Simulation summary

| Formula | Symmetry | Case | Functional | Volume [Å³ per atom] |
|---|---|---|---|---|
| Au2AgSn | P-6m2 | -0.8% biaxial strain in the (0001) plane | DFT (PBEsol) | 21.2 |